| crystal | symmetry | theory | calculated minimum direct band gap [eV] |
|---|---|---|---|
| Al1 N3 Sc1 Y1 | P3m1, no. 156 | HSE06 | 2.550 |